Formula & Case & Theory & Remark & Result \\
\hline
decomposition of *CH$_{3}$C(C)CHCC to *CH$_{3}$C(C)CHC and *C on O-modified Ru(0001) (O adatom coverage 11.8 nm⁻²) & 1.02 nm² cell & harmonic transition-state theory on rev-vdW-DF2 & this method missed its lab check on clean surfaces' barriers & 200 °C forward rate constant, log10(k/s⁻¹) -6.0; 300 °C forward rate constant, log10(k/s⁻¹) -2.7; 400 °C forward rate constant, log10(k/s⁻¹) -0.4; log10 k$_{b}$ (s⁻¹ per site, unit coverages) at 300 °C 3.9 \\
elementary step HBr(ads) + O(ads) → OH(ads) + Br(ads) on Mo(110) & - & harmonic transition-state theory on rev-vdW-DF2 & this method missed its lab check on barriers & base-10 logarithm of the per-site forward rate constant in s⁻¹ at 200 °C and unit coverages 12.1; base-10 logarithm of the per-site forward rate constant in s⁻¹ at 300 °C and unit coverages 12.1; base-10 logarithm of the per-site forward rate constant in s⁻¹ at 400 °C and unit coverages 12.1; log10 k$_{b}$ (s⁻¹ per site, unit coverages) at 300 °C 1.1 \\